DFT results

HgS2Sn [P-1] by PBEsol → θD^el 185.9 K
AuPdV [I4mm] by PBEsol → θD^el 322.9 K
Ag2O5Pr2 [C2/m] by SevenNet-0 (machine-learned potential) → θD^el 282.9 K
InGa4AlAs6 [P3] by PET-MAD-S 1.6 (machine-learned potential) → θD^el 311.6 K
RbK2Br3 [P1] by HSE06 → θD^el 149.3 K
Ag8CuSn2 [C2/m] by PET-OMat-S (machine-learned potential) → θD^el 160.2 K
Au2Y3Zn3 [Cmcm] by PBEsol → θD^el 196.5 K
Cu8Au [Immm] by PET-OMAD-S (machine-learned potential) → θD^el 311.2 K
RuPd3Si4 [Pm] by PET-MAD-S 1.6 (machine-learned potential) → θD^el 419.6 K
C5Mo2Ti3 [C2/m] by r2SCAN → θD^el 871.7 K
FeMn2Ni4Pt [Amm2] by PET-OMat-S (machine-learned potential) → θD^el 389.9 K
Mo2Rh2Pt5 [C2/m] by PBEsol → θD^el 385.0 K
Fe2RhTi [F-43m] by PBEsol → θD^el 455.7 K
GaGe3C3N [Pm] by r2SCAN → θD^el 723.8 K
Ga2Al3As5 [Cm] by PET-OMAD-S (machine-learned potential) → θD^el 339.0 K
BiSe3Sn [P2_1/m] by PBEsol → θD^el 148.9 K
VRh2Ga [P4/mmm] by PBEsol → θD^el 455.8 K
BeCdHg2Te4 [I-42m] by PET-MAD-S 1.6 (machine-learned potential) → θD^el 171.2 K
Hg2ORb4 [C2/m] by PBEsol → θD^el 95.13 K
TlIn4I5 [Immm] by PBEsol → θD^el 112.9 K
Ni4Si4Zr3 [Immm] by MACE-MPA-0 (machine-learned potential) → θD^el 550.9 K
CoPTe [Pca21] by PBEsol → θD^el 474.1 K
In2MnTeO8 [Cmmm] by PBEsol → θD^el 495.9 K
As4CoIr3Ti4 [P-43m] by HSE06 → θD^el 383.6 K